DFT results

| formula | symmetry | case | theory | remark | combined contribution of all oxygen atoms to the net spin magnetisation [electrons] | combined contribution of all osmium atoms to the net spin magnetisation [electrons] | combined contribution of all strontium atoms to the net spin magnetisation [electrons] | combined contribution of all titanium atoms to the net spin magnetisation [electrons] |
|---|---|---|---|---|---|---|---|---|
| tetragonal strontium titanate | I4/mcm, No. 140 | osmium substitutional on titanium (Os_Ti), spin-1 center in the 0 charge state, symmetry close to C1 | r2SCAN on HSE06 geometries | some of the distortion may be the host's own | 0.64 | 1.29 | 0.01 | 0.06 |